Computed values

| compound | symmetry | system | theory | remark | result |
|---|---|---|---|---|---|
| Po (polonium) | R-3m | (10-10) surface, 5.5 Å thick | PBEsol | - | density of states N(E) averaged over approximately E<sub>F</sub> ± 0.2 eV 0.506 states/eV per atom |
| Nb<sub>4</sub>W<sub>5</sub>(100) surface | I4/mmm | 19.2 Å thick | r2SCAN | - | density of states N(E) averaged over approximately E<sub>F</sub> ± 0.2 eV 0.672 states/eV per atom |
| Ta2VFe | Fm-3m | - | HSE06 | - | density of states N(E) averaged over approximately E<sub>F</sub> ± 0.2 eV 0.872 states/eV per atom; Fermi-surface average of v<sub>F</sub> 3.266 10⁵ m/s |
| CaAuZn<sub>3</sub> | - | (100)-cut slab, approximately 8 Å thick, with Pt on the outermost Au sites | vdW-DF2 | doubtful | density of states N(E) averaged over approximately E<sub>F</sub> ± 0.2 eV 0.348 states/eV per atom |
| PdGa3Sn | P21/m | - | LDA | - | density of states N(E) averaged over approximately E<sub>F</sub> ± 0.2 eV 0.340 states/eV per atom |
| ordered Hf<sub>0.5</sub>Zr<sub>0.5</sub>NbSn(100) surface | I4mm | 8.0 Å thick | BLYP | - | density of states N(E) averaged over approximately E<sub>F</sub> ± 0.2 eV 1.269 states/eV per atom |
| Hf<sub>2</sub>VTe<sub>6</sub> | C2/m | two-dimensional crystal, 2-layer slab | r2SCAN+D3(BJ) | doubtful | density of states N(E) averaged over approximately E<sub>F</sub> ± 0.2 eV 0.337 states/eV per atom |
| HfTaSi | I4/mmm | (001) surface, 14.5 Å film | TASK | - | density of states N(E) averaged over approximately E<sub>F</sub> ± 0.2 eV 0.413 states/eV per atom |
| MgSc4C2S | P-6m2 | - | r2SCAN+D3(BJ) | - | density of states N(E) averaged over approximately E<sub>F</sub> ± 0.2 eV 0.461 states/eV per atom |
| bcc strontium(111) surface | - | 8.1 Å thick | PBEsol | - | density of states N(E) averaged over approximately E<sub>F</sub> ± 0.2 eV 1.628 states/eV per atom |
| NiCu<sub>5</sub>(11-20) surface | P-3m1 | 7.5 Å thick | WC | - | density of states N(E) averaged over approximately E<sub>F</sub> ± 0.2 eV 0.499 states/eV per atom; spin polarization near E<sub>F</sub> -22.10 %; largest local spin magnetic moment μ<sub>spin</sub> 0.473 μB |
| Ca<sub>2</sub>Au<sub>2</sub>Cu(100) surface | Immm | 8.4 Å thick | HSE06 | doubtful | density of states N(E) averaged over approximately E<sub>F</sub> ± 0.2 eV 0.265 states/eV per atom |
| Nb<sub>4</sub>NiInC<sub>2</sub>(11-20) surface | P-6m2 | 4.7 Å thick | SG4 | doubtful | density of states N(E) averaged over approximately E<sub>F</sub> ± 0.2 eV 0.622 states/eV per atom |
| RuRh<sub>2</sub>Pt(100) surface | I4/mmm | 3.8 Å thick | optB86b-vdW | - | density of states N(E) averaged over approximately E<sub>F</sub> ± 0.2 eV 1.919 states/eV per atom |
| Ti<sub>2</sub>CuH<sub>2</sub>(100) surface | I4/mmm | 9.3 Å thick | r2SCAN+rVV10 | - | density of states N(E) averaged over approximately E<sub>F</sub> ± 0.2 eV 0.601 states/eV per atom |
| Nb<sub>3</sub>CN<sub>2</sub>(001) surface | Immm | 18.8 Å thick | r2SCAN | - | density of states N(E) averaged over approximately E<sub>F</sub> ± 0.2 eV 0.410 states/eV per atom |
| AgCu | P4/mmm | (110) surface, 4.1 Å film | HSE06 | doubtful | density of states N(E) averaged over approximately E<sub>F</sub> ± 0.2 eV 0.207 states/eV per atom |
| Ca<sub>2</sub>BiS(11-20) surface | R-3m | 6.0 Å thick | r2SCAN+SOC | doubtful | density of states N(E) averaged over approximately E<sub>F</sub> ± 0.2 eV 0.430 states/eV per atom |
| AuAg<sub>3</sub>(010) surface | C2/m | 7.2 Å thick | PBEsol | - | density of states N(E) averaged over approximately E<sub>F</sub> ± 0.2 eV 0.279 states/eV per atom |
| TiNbAl(10-10) surface | P6<sub>3</sub>/mmc | 7.9 Å thick | WC | doubtful | density of states N(E) averaged over approximately E<sub>F</sub> ± 0.2 eV 1.047 states/eV per atom |
| Sn<sub>2</sub>Se<sub>3</sub> (tin sesquiselenide) | R-3c | - | vdW-DF-cx | - | density of states N(E) averaged over approximately E<sub>F</sub> ± 0.2 eV 0.652 states/eV per atom |
| NbW | - | (111)-cut slab, ≈7-Å-thick layer | r2SCAN+SOC | - | density of states N(E) averaged over approximately E<sub>F</sub> ± 0.2 eV 0.958 states/eV per atom |
| YCoGe<sub>2</sub>(100) surface | Cmcm | 4.1 Å thick | r2SCAN | - | density of states N(E) averaged over approximately E<sub>F</sub> ± 0.2 eV 0.657 states/eV per atom |
| LaYBiTe | R3m | (11-20) surface, 9.0 Å film | LDA | - | density of states N(E) averaged over approximately E<sub>F</sub> ± 0.2 eV 0.579 states/eV per atom |